1. InGaZnO4 in the amorphous phase, In atom (neighbours O at 2.02, 2.08, 2.08 and 2.18 Å; nearest metal Ga at 3.32 Å; 4.49 Å from the defect) at an O vacancy holding one H (charge 0; as H on metal; the missing O was bonded to 1 In, 1 Ga and 1 Zn; nearest metals Ga at 1.6 Å, In at 1.8 Å, Ga at 2.6 Å, Ga at 3.5 Å and Ga at 3.6 Å): LAK on r²SCAN geometries (remark: not checked against measurements; a learned potential made the glass; the structure isn't a minimum in HSE06; the isotropic part lacks core polarization; this form is never the stable one in HSE06) A_iso(¹¹⁵In) 28.8 MHz, ¹¹⁵In hyperfine coupling tensor principal component (smallest in magnitude) 26.3 MHz, intermediate-magnitude principal value of the ¹¹⁵In hyperfine tensor 26.8 MHz, largest-magnitude principal value of the ¹¹⁵In hyperfine tensor 33.3 MHz
2. amorphous In-Ga-Zn oxide (In:Ga:Zn = 4:1:1), In atom (neighbours O at 2.03, 2.10, 2.14, 2.24 and 2.35 Å; nearest metal In at 2.83 Å; 2.26 Å from the defect) at an O vacancy (charge +1; the missing O was bonded to 3 In; nearest metals In at 1.8 Å, In at 2.3 Å, In at 2.7 Å, In at 3.8 Å and In at 3.9 Å): LAK on r²SCAN geometries (remark: not checked against measurements; a learned potential made the glass; it may ionize in a larger cell; the isotropic part lacks core polarization; this form is never the stable one in HSE06) A_iso(¹¹⁵In) 1195 MHz, ¹¹⁵In hyperfine coupling tensor principal component (smallest in magnitude) 1156 MHz, intermediate-magnitude principal value of the ¹¹⁵In hyperfine tensor 1157 MHz, largest-magnitude principal value of the ¹¹⁵In hyperfine tensor 1273 MHz
3. a-In–Ga–Zn–O with cation ratio In:Ga:Zn = 2:3:1, In atom (neighbours O at 2.10, 2.12, 2.13, 2.25 and 2.27 Å; nearest metal Ga at 3.09 Å; 4.74 Å from the defect) at an O vacancy (charge +1; the missing O was bonded to 1 In, 1 Ga and 1 Zn; nearest metals In at 1.9 Å, Zn at 2.3 Å, Ga at 2.6 Å, In at 3.0 Å and In at 3.2 Å): HSE06 on r²SCAN geometries (remark: not checked against measurements; a learned potential made the glass; this method's Ga and In couplings were 30 to 70% too small in two measured radicals; the isotropic part lacks core polarization; this form is never the stable one in HSE06) A_iso(¹¹⁵In) 72.1 MHz, ¹¹⁵In hyperfine coupling tensor principal component (smallest in magnitude) 70.8 MHz, intermediate-magnitude principal value of the ¹¹⁵In hyperfine tensor 71.0 MHz, largest-magnitude principal value of the ¹¹⁵In hyperfine tensor 74.7 MHz
4. amorphous InZnO_x (In/Zn = 1/3), In atom (neighbours O at 2.05, 2.06 and 2.11 Å; nearest metal Zn at 3.16 Å; 1.77 Å from the defect) with the most spin in its sphere at an O vacancy (charge +1; the missing O was bonded to 2 In and 2 Zn; nearest metals In at 1.8 Å, In at 2.3 Å, Zn at 2.5 Å, Zn at 2.9 Å and Zn at 2.9 Å): DFT-r2SCAN (remark: not checked against measurements; a learned potential made the glass; it may ionize in a larger cell; this method's Ga and In couplings were 30 to 70% too small in two measured radicals; the isotropic part lacks core polarization; this form is never the stable one in HSE06) A_iso(¹¹⁵In) 2509 MHz, ¹¹⁵In hyperfine coupling tensor principal component (smallest in magnitude) 2442 MHz, intermediate-magnitude principal value of the ¹¹⁵In hyperfine tensor 2444 MHz, largest-magnitude principal value of the ¹¹⁵In hyperfine tensor 2642 MHz
5. a-In–Ga–Zn–O with cation ratio In:Ga:Zn = 3:1:1, In atom (neighbours O at 2.10, 2.11, 2.28 and 2.29 Å; nearest metal Ga at 3.21 Å; 2.12 Å from the defect) with the most spin in its sphere at an O vacancy (charge +1; the missing O was bonded to 4 In; nearest metals In at 2.1 Å, In at 2.2 Å, In at 2.6 Å, In at 2.6 Å and In at 3.7 Å): HSE06 on r²SCAN geometries (remark: not checked against measurements; a learned potential made the glass; it may ionize in a larger cell; this method's Ga and In couplings were 30 to 70% too small in two measured radicals; the isotropic part lacks core polarization; this form is never the stable one in HSE06) A_iso(¹¹⁵In) 2447 MHz, ¹¹⁵In hyperfine coupling tensor principal component (smallest in magnitude) 2391 MHz, intermediate-magnitude principal value of the ¹¹⁵In hyperfine tensor 2396 MHz, largest-magnitude principal value of the ¹¹⁵In hyperfine tensor 2552 MHz
6. a-In–Ga–Zn–O with cation ratio In:Ga:Zn = 2:1:1, In atom (neighbours O at 2.09, 2.16, 2.17, 2.17, 2.19 and 2.59 Å; nearest metal Ga at 3.00 Å; 4.67 Å from the defect) at an O vacancy (charge +1; the missing O was bonded to 1 In, 1 Ga and 1 Zn; nearest metals Ga at 1.8 Å, In at 2.3 Å, Zn at 2.6 Å, Ga at 3.4 Å and Zn at 3.5 Å): HSE06 on r²SCAN geometries (remark: not checked against measurements; a learned potential made the glass; it may ionize in a larger cell; this method's Ga and In couplings were 30 to 70% too small in two measured radicals; the isotropic part lacks core polarization; this form is never the stable one in HSE06) A_iso(¹¹⁵In) 73.4 MHz, ¹¹⁵In hyperfine coupling tensor principal component (smallest in magnitude) 72.3 MHz, intermediate-magnitude principal value of the ¹¹⁵In hyperfine tensor 72.3 MHz, largest-magnitude principal value of the ¹¹⁵In hyperfine tensor 75.7 MHz
7. a-In–Ga–Zn–O with cation ratio In:Ga:Zn = 1:2:1, In atom (neighbours O at 2.16, 2.20, 2.21, 2.24, 2.32 and 2.34 Å; nearest metal Ga at 3.06 Å; 2.68 Å from the defect) at an O vacancy holding one H (charge 0; as H on metal; the missing O was bonded to 1 In and 2 Ga; nearest metals In at 1.7 Å, Ga at 1.8 Å, In at 2.7 Å, Ga at 2.8 Å and Ga at 3.3 Å): DFT-r2SCAN (remark: not checked against measurements; a learned potential made the glass; it may ionize in a larger cell; this method's Ga and In couplings were 30 to 70% too small in two measured radicals; the isotropic part lacks core polarization; this form is never the stable one in HSE06) A_iso(¹¹⁵In) 167 MHz, ¹¹⁵In hyperfine coupling tensor principal component (smallest in magnitude) 167 MHz, intermediate-magnitude principal value of the ¹¹⁵In hyperfine tensor 167 MHz, largest-magnitude principal value of the ¹¹⁵In hyperfine tensor 168 MHz
8. a-In–Ga–Zn–O with cation ratio In:Ga:Zn = 1:4:1, In atom (neighbours O at 2.07, 2.12, 2.14, 2.14 and 2.14 Å; nearest metal Ga at 3.29 Å; 4.64 Å from the defect) at an O vacancy (charge +1; the missing O was bonded to 3 Ga; nearest metals Ga at 1.6 Å, Ga at 1.8 Å, Ga at 2.4 Å, Ga at 3.6 Å and Ga at 3.7 Å): DFT-r2SCAN (remark: not checked against measurements; a learned potential made the glass; this method's Ga and In couplings were 30 to 70% too small in two measured radicals; the isotropic part lacks core polarization; this form is never the stable one in HSE06) A_iso(¹¹⁵In) 68.2 MHz, ¹¹⁵In hyperfine coupling tensor principal component (smallest in magnitude) 65.0 MHz, intermediate-magnitude principal value of the ¹¹⁵In hyperfine tensor 65.7 MHz, largest-magnitude principal value of the ¹¹⁵In hyperfine tensor 73.8 MHz
9. amorphous In-Ga oxide (In:Ga = 1:5), In atom (neighbours O at 2.10, 2.10, 2.15, 2.24, 2.25 and 2.32 Å; nearest metal Ga at 2.92 Å; 4.6 Å from the defect) at interstitial H (charge 0; as H on metal; nearest metals Ga at 2.2 Å, In at 2.8 Å, Ga at 2.8 Å, Ga at 3.0 Å and Ga at 3.1 Å): HSE06 on r²SCAN geometries (remark: a learned potential made the glass; the structure isn't a minimum in HSE06; this method's Ga and In couplings were 30 to 70% too small in two measured radicals; the isotropic part lacks core polarization; this form is never the stable one in HSE06) A_iso(¹¹⁵In) 29.1 MHz, ¹¹⁵In hyperfine coupling tensor principal component (smallest in magnitude) 27.1 MHz, intermediate-magnitude principal value of the ¹¹⁵In hyperfine tensor 27.2 MHz, largest-magnitude principal value of the ¹¹⁵In hyperfine tensor 33.0 MHz
10. a-In–Ga–Zn–O with cation ratio In:Ga:Zn = 3:1:2, In atom (neighbours O at 2.04, 2.08, 2.08 and 2.14 Å; nearest metal In at 3.24 Å; 4.4 Å from the defect) at an O vacancy (charge +1; the missing O was bonded to 1 In, 1 Ga and 2 Zn; nearest metals In at 1.8 Å, Zn at 2.2 Å, Zn at 2.6 Å, Ga at 3.0 Å and Ga at 3.6 Å): LAK on r²SCAN geometries (remark: not checked against measurements; a learned potential made the glass; the isotropic part lacks core polarization; this form is never the stable one in HSE06) A_iso(¹¹⁵In) 59.9 MHz, ¹¹⁵In hyperfine coupling tensor principal component (smallest in magnitude) 57.9 MHz, intermediate-magnitude principal value of the ¹¹⁵In hyperfine tensor 58.4 MHz, largest-magnitude principal value of the ¹¹⁵In hyperfine tensor 63.3 MHz
11. amorphous In-Ga-Zn oxide (In:Ga:Zn = 1:1:2), In atom (neighbours O at 2.11, 2.14, 2.16, 2.21, 2.27 and 2.29 Å; nearest metal Zn at 2.85 Å; 3.87 Å from the defect) at interstitial H (charge 0; as H on metal; nearest metals Zn at 1.7 Å, Zn at 2.3 Å, In at 2.7 Å, Ga at 2.7 Å and Zn at 3.0 Å): LAK on r²SCAN geometries (remark: a learned potential made the glass; the isotropic part lacks core polarization; this form is never the stable one in HSE06) A_iso(¹¹⁵In) -31.4 MHz, ¹¹⁵In hyperfine coupling tensor principal component (smallest in magnitude) -29.8 MHz, intermediate-magnitude principal value of the ¹¹⁵In hyperfine tensor -31.7 MHz, largest-magnitude principal value of the ¹¹⁵In hyperfine tensor -32.5 MHz
12. a-In–Ga–Zn–O with cation ratio In:Ga:Zn = 2:1:2, In atom (neighbours O at 2.04, 2.12, 2.13, 2.20 and 2.31 Å; nearest metal Zn at 3.18 Å; 4.33 Å from the defect) at interstitial H (charge 0; as H on metal; nearest metals Zn at 1.7 Å, Zn at 2.0 Å, In at 3.1 Å, Ga at 3.1 Å and Zn at 3.3 Å): LAK on r²SCAN geometries (remark: a learned potential made the glass; the structure isn't a minimum in HSE06; the isotropic part lacks core polarization; this form is never the stable one in HSE06) A_iso(¹¹⁵In) -59.3 MHz, ¹¹⁵In hyperfine coupling tensor principal component (smallest in magnitude) -56.1 MHz, intermediate-magnitude principal value of the ¹¹⁵In hyperfine tensor -60.4 MHz, largest-magnitude principal value of the ¹¹⁵In hyperfine tensor -61.6 MHz
13. a-In–Ga–Zn–O with cation ratio In:Ga:Zn = 2:1:3, In atom (neighbours O at 2.05, 2.13, 2.20 and 2.20 Å; nearest metal Zn at 3.18 Å; 3.45 Å from the defect) with the most spin in its sphere at an O vacancy holding one H (charge 0; as H on metal; the missing O was bonded to 2 In and 1 Zn; nearest metals Zn at 1.8 Å, In at 2.1 Å, In at 2.3 Å, In at 3.4 Å and Zn at 3.4 Å): LAK on r²SCAN geometries (remark: not checked against measurements; a learned potential made the glass; it may ionize in a larger cell; the isotropic part lacks core polarization; this form is never the stable one in HSE06) A_iso(¹¹⁵In) 1651 MHz, ¹¹⁵In hyperfine coupling tensor principal component (smallest in magnitude) 1589 MHz, intermediate-magnitude principal value of the ¹¹⁵In hyperfine tensor 1590 MHz, largest-magnitude principal value of the ¹¹⁵In hyperfine tensor 1774 MHz
14. a-In–Ga–Zn–O with cation ratio In:Ga:Zn = 1:3:2, In atom (neighbours O at 2.08, 2.09, 2.16, 2.18 and 2.45 Å; nearest metal Ga at 3.08 Å; 5.64 Å from the defect) at an O vacancy (charge +1; the missing O was bonded to 1 In, 1 Ga and 1 Zn; nearest metals In at 2.3 Å, Zn at 2.3 Å, Ga at 2.6 Å, Zn at 3.2 Å and Ga at 3.6 Å): HSE06 on r²SCAN geometries (remark: not checked against measurements; a learned potential made the glass; it may ionize in a larger cell; this method's Ga and In couplings were 30 to 70% too small in two measured radicals; the isotropic part lacks core polarization; this form is never the stable one in HSE06) A_iso(¹¹⁵In) 101 MHz, ¹¹⁵In hyperfine coupling tensor principal component (smallest in magnitude) 101 MHz, intermediate-magnitude principal value of the ¹¹⁵In hyperfine tensor 101 MHz, largest-magnitude principal value of the ¹¹⁵In hyperfine tensor 102 MHz
15. a-In–Ga–Zn–O with cation ratio In:Ga:Zn = 3:2:1, In atom (neighbours O at 2.03, 2.11, 2.21 and 2.62 Å; nearest metal Ga at 3.37 Å; 1.85 Å from the defect) with the most spin in its sphere at an O vacancy (charge +1; the missing O was bonded to 2 In and 1 Ga; nearest metals In at 1.8 Å, In at 2.1 Å, Ga at 2.3 Å, In at 3.0 Å and Ga at 3.4 Å): LAK on r²SCAN geometries (remark: not checked against measurements; a learned potential made the glass; it may ionize in a larger cell; the isotropic part lacks core polarization; this form is never the stable one in HSE06) A_iso(¹¹⁵In) 4605 MHz, ¹¹⁵In hyperfine coupling tensor principal component (smallest in magnitude) 4509 MHz, intermediate-magnitude principal value of the ¹¹⁵In hyperfine tensor 4514 MHz, largest-magnitude principal value of the ¹¹⁵In hyperfine tensor 4791 MHz
16. amorphous In-Ga-Zn oxide (In:Ga:Zn = 5:1:6), In atom (neighbours O at 2.14, 2.16, 2.16, 2.17 and 2.27 Å; nearest metal Zn at 3.00 Å; 3.46 Å from the defect) at interstitial H (charge 0; as H on metal; nearest metals Zn at 1.8 Å, Zn at 1.8 Å, In at 2.1 Å, Zn at 2.9 Å and In at 3.5 Å): LAK on r²SCAN geometries (remark: a learned potential made the glass; the structure isn't a minimum in HSE06; the isotropic part lacks core polarization; this form is never the stable one in HSE06) A_iso(¹¹⁵In) -48.3 MHz, ¹¹⁵In hyperfine coupling tensor principal component (smallest in magnitude) -47.9 MHz, intermediate-magnitude principal value of the ¹¹⁵In hyperfine tensor -48.1 MHz, largest-magnitude principal value of the ¹¹⁵In hyperfine tensor -48.8 MHz
17. amorphous In-Ga oxide (In:Ga = 1:1), In atom (neighbours O at 2.04, 2.05, 2.11 and 2.14 Å; nearest metal Ga at 3.35 Å; 4.82 Å from the defect) at an O vacancy (charge +1; the missing O was bonded to 3 Ga; nearest metals Ga at 1.9 Å, Ga at 2.1 Å, Ga at 2.3 Å, Ga at 3.3 Å and In at 3.4 Å): DFT-r2SCAN (remark: not checked against measurements; a learned potential made the glass; the structure isn't a minimum in HSE06; it may ionize in a larger cell; this method's Ga and In couplings were 30 to 70% too small in two measured radicals; the isotropic part lacks core polarization; this form is never the stable one in HSE06) A_iso(¹¹⁵In) 145 MHz, ¹¹⁵In hyperfine coupling tensor principal component (smallest in magnitude) 142 MHz, intermediate-magnitude principal value of the ¹¹⁵In hyperfine tensor 143 MHz, largest-magnitude principal value of the ¹¹⁵In hyperfine tensor 151 MHz
18. amorphous InGaO_x (In/Ga = 1/2), In atom (neighbours O at 2.02, 2.08, 2.15, 2.16 and 2.24 Å; nearest metal Ga at 3.35 Å; 3.83 Å from the defect) at an O vacancy (charge +1; the missing O was bonded to 1 In and 2 Ga; nearest metals Ga at 1.5 Å, Ga at 2.1 Å, In at 2.2 Å, Ga at 3.4 Å and Ga at 3.4 Å): LAK on r²SCAN geometries (remark: not checked against measurements; a learned potential made the glass; the isotropic part lacks core polarization; this form is never the stable one in HSE06) A_iso(¹¹⁵In) -15.6 MHz, ¹¹⁵In hyperfine coupling tensor principal component (smallest in magnitude) -15.3 MHz, intermediate-magnitude principal value of the ¹¹⁵In hyperfine tensor -15.6 MHz, largest-magnitude principal value of the ¹¹⁵In hyperfine tensor -15.9 MHz
19. amorphous InZnO_x (In/Zn = 1/2), In atom (neighbours O at 2.11, 2.14, 2.16, 2.20, 2.22 and 2.28 Å; nearest metal Zn at 2.92 Å; 2.82 Å from the defect) at interstitial H (charge 0; as H on metal; nearest metals Zn at 1.7 Å, In at 2.0 Å, Zn at 2.3 Å, In at 2.8 Å and In at 2.9 Å): LAK on r²SCAN geometries (remark: a learned potential made the glass; the structure isn't a minimum in HSE06; the isotropic part lacks core polarization; this form is never the stable one in HSE06) A_iso(¹¹⁵In) -47.2 MHz, ¹¹⁵In hyperfine coupling tensor principal component (smallest in magnitude) -46.3 MHz, intermediate-magnitude principal value of the ¹¹⁵In hyperfine tensor -47.2 MHz, largest-magnitude principal value of the ¹¹⁵In hyperfine tensor -48.0 MHz
20. amorphous In-Ga oxide (In:Ga = 3:1), In atom (neighbours O at 2.11, 2.13, 2.16, 2.23 and 2.26 Å; nearest metal In at 3.24 Å; 2.22 Å from the defect) with the most spin in its sphere at an O vacancy (charge +1; the missing O was bonded to 4 In; nearest metals In at 2.2 Å, In at 2.3 Å, In at 2.3 Å, In at 2.4 Å and In at 3.6 Å): DFT-r2SCAN (remark: not checked against measurements; a learned potential made the glass; it may ionize in a larger cell; this method's Ga and In couplings were 30 to 70% too small in two measured radicals; the isotropic part lacks core polarization; this form is never the stable one in HSE06) A_iso(¹¹⁵In) 959 MHz, ¹¹⁵In hyperfine coupling tensor principal component (smallest in magnitude) 931 MHz, intermediate-magnitude principal value of the ¹¹⁵In hyperfine tensor 932 MHz, largest-magnitude principal value of the ¹¹⁵In hyperfine tensor 1015 MHz
21. a-In–Ga–Zn–O with cation ratio In:Ga:Zn = 1:3:6, In atom (neighbours O at 2.06, 2.10, 2.11, 2.27 and 2.27 Å; nearest metal Zn at 3.03 Å; 2.48 Å from the defect) at an O vacancy (charge +1; the missing O was bonded to 3 In and 1 Zn; nearest metals In at 2.3 Å, Zn at 2.5 Å, In at 2.5 Å, In at 2.6 Å and In at 3.0 Å): LAK on r²SCAN geometries (remark: not checked against measurements; a learned potential made the glass; it may ionize in a larger cell; the isotropic part lacks core polarization; this form is never the stable one in HSE06) A_iso(¹¹⁵In) 109 MHz, ¹¹⁵In hyperfine coupling tensor principal component (smallest in magnitude) 107 MHz, intermediate-magnitude principal value of the ¹¹⁵In hyperfine tensor 107 MHz, largest-magnitude principal value of the ¹¹⁵In hyperfine tensor 111 MHz
22. amorphous InGaO_x (In/Ga = 2/1), In atom (neighbours O at 2.12, 2.18, 2.23, 2.24 and 2.32 Å; nearest metal Ga at 3.39 Å; 2.28 Å from the defect) at an O vacancy (charge +1; the missing O was bonded to 1 In and 2 Ga; nearest metals Ga at 1.8 Å, Ga at 2.1 Å, In at 2.3 Å, In at 3.1 Å and In at 3.5 Å): DFT-r2SCAN (remark: not checked against measurements; a learned potential made the glass; it may ionize in a larger cell; this method's Ga and In couplings were 30 to 70% too small in two measured radicals; the isotropic part lacks core polarization; this form is never the stable one in HSE06) A_iso(¹¹⁵In) 882 MHz, ¹¹⁵In hyperfine coupling tensor principal component (smallest in magnitude) 862 MHz, intermediate-magnitude principal value of the ¹¹⁵In hyperfine tensor 865 MHz, largest-magnitude principal value of the ¹¹⁵In hyperfine tensor 919 MHz
23. a-In–Ga–Zn–O with cation ratio In:Ga:Zn = 5:1:3, In atom (neighbours O at 2.12, 2.12, 2.13, 2.18, 2.39 and 2.50 Å; nearest metal Zn at 3.01 Å; 5.82 Å from the defect) at an O vacancy holding one H (charge 0; as H on metal; the missing O was bonded to 2 In, 1 Ga and 1 Zn; nearest metals Ga at 2.0 Å, In at 2.1 Å, In at 2.2 Å, Zn at 2.4 Å and In at 3.4 Å): HSE06 on r²SCAN geometries (remark: not checked against measurements; a learned potential made the glass; this method's Ga and In couplings were 30 to 70% too small in two measured radicals; the isotropic part lacks core polarization; this form is never the stable one in HSE06) A_iso(¹¹⁵In) 27.6 MHz, ¹¹⁵In hyperfine coupling tensor principal component (smallest in magnitude) 26.3 MHz, intermediate-magnitude principal value of the ¹¹⁵In hyperfine tensor 26.4 MHz, largest-magnitude principal value of the ¹¹⁵In hyperfine tensor 30.1 MHz
24. amorphous InZnO_x (In/Zn = 1/1), In atom (neighbours O at 2.15, 2.16, 2.20, 2.25, 2.25 and 2.27 Å; nearest metal Zn at 3.02 Å; 3.97 Å from the defect) at interstitial H (charge 0; as H on metal; nearest metals Zn at 1.6 Å, Zn at 1.9 Å, In at 2.4 Å, Zn at 3.1 Å and Zn at 3.2 Å): LAK on r²SCAN geometries (remark: a learned potential made the glass; the structure isn't a minimum in HSE06; the isotropic part lacks core polarization; this form is never the stable one in HSE06) A_iso(¹¹⁵In) -38.2 MHz, ¹¹⁵In hyperfine coupling tensor principal component (smallest in magnitude) -37.1 MHz, intermediate-magnitude principal value of the ¹¹⁵In hyperfine tensor -38.3 MHz, largest-magnitude principal value of the ¹¹⁵In hyperfine tensor -39.2 MHz